{"formula": "CsCuAs", "sg": "C2/m", "case": "biaxially strained by -1.5% in the (100) plane, cell otherwise fixed", "xc": "HSE12s", "remark": "doubtful: the k-mesh, or the interpolation on it, may be too coarse", "E_strain [meV per atom]": 3.369, "average in-plane normal stress (+ tensile, − compressive) [GPa]": -1.114}
{"formula": "Hf4FeCuP2", "sg": "Pm", "xc": "PET-OMat-S (machine-learned potential)", "formation energy from the elements [eV per atom]": -0.80}
{"formula": "SeS2", "sg": "Pa-3", "xc": "rev-vdW-DF2", "formation energy from the elements [eV per atom]": 0.35}
{"formula": "Ti2PtNiSi2", "sg": "R3m", "xc": "DFT (r2SCAN)", "remark": "doubtful: two programs disagree under PBEsol", "electron effective mass m* [m0]": 2.89}
{"formula": "Sr2CdAsSb", "sg": "Cmc21", "xc": "DFT (r2SCAN)", "remark": "doubtful: it includes the strain energy of another functional's geometry", "formation energy from the elements [eV per atom]": -1.09}
{"formula": "Cu2InGaS4", "sg": "I-42m", "xc": "DFT-PBEsol", "formation energy from the elements [eV per atom]": -0.57}
{"formula": "NiHf", "sg": "P31m", "xc": "DFT-PBEsol", "volume [Å³/atom]": 15.4}
{"formula": "Ru3Ni", "sg": "P4/mmm", "xc": "DFT (r2SCAN)", "computed VBM–CBM gap [eV]": 0.00}